Simulation summary

r2SCAN+rVV10 run on BaNH (Pnma) finished: mean refractive index change per unit pressure = 40.88 10⁻³ per GPa, max. AOFM for longitudinal acoustic waves = 207.36 10⁻¹⁵ s³/kg, maximum n⁷p²/(ρv) for Brillouin scattering = 380 10⁻⁹ m² s/kg
r²SCAN run on praseodymium aluminate (No. 221) finished: mean refractive index change per unit pressure = -0.22 10⁻³ per GPa, maximum stress-optic coefficient = 1.75 per TPa, max. AOFM for longitudinal acoustic waves = 0.15 10⁻¹⁵ s³/kg, maximum n⁷p²/(ρv) for Brillouin scattering = 1.4 10⁻⁹ m² s/kg
r²SCAN run on RbSeO2F (Cm) finished: mean refractive index change per unit pressure = 34.47 10⁻³ per GPa, maximum stress-optic coefficient = 19.9 per TPa, max. AOFM for longitudinal acoustic waves = 53.52 10⁻¹⁵ s³/kg
r²SCAN run on double perovskite LuBa2SbO6 finished: mean refractive index change per unit pressure = 0.12 10⁻³ per GPa, maximum stress-optic coefficient = 2.48 per TPa, max. AOFM for longitudinal acoustic waves = 0.16 10⁻¹⁵ s³/kg, maximum n⁷p²/(ρv) for Brillouin scattering = 9.5 10⁻⁹ m² s/kg
r²SCAN run on NbTl3O4 (No. 147) finished: mean refractive index change per unit pressure = 186.46 10⁻³ per GPa, maximum stress-optic coefficient = 52.24 per TPa, maximum n⁷p²/(ρv) for Brillouin scattering = 1225.2 10⁻⁹ m² s/kg
r2SCAN+rVV10 run on beta-BiCsS2 finished: mean refractive index change per unit pressure = 56.00 10⁻³ per GPa, maximum stress-optic coefficient = 58.87 per TPa, max. AOFM for longitudinal acoustic waves = 208.22 10⁻¹⁵ s³/kg, maximum n⁷p²/(ρv) for Brillouin scattering = 2685 10⁻⁹ m² s/kg
r2SCAN+rVV10 run on HgTl4I2Br4 (No. 128) finished: mean refractive index change per unit pressure = 71.33 10⁻³ per GPa, maximum stress-optic coefficient = 78.8 per TPa, max. AOFM for longitudinal acoustic waves = 308.58 10⁻¹⁵ s³/kg, maximum n⁷p²/(ρv) for Brillouin scattering = 1553.8 10⁻⁹ m² s/kg
r2SCAN+rVV10 run on Rb2BiS2F (P-3m1) finished: mean refractive index change per unit pressure = 8.62 10⁻³ per GPa, maximum stress-optic coefficient = 41.8 per TPa, max. AOFM for longitudinal acoustic waves = 10.65 10⁻¹⁵ s³/kg, maximum n⁷p²/(ρv) for Brillouin scattering = 362 10⁻⁹ m² s/kg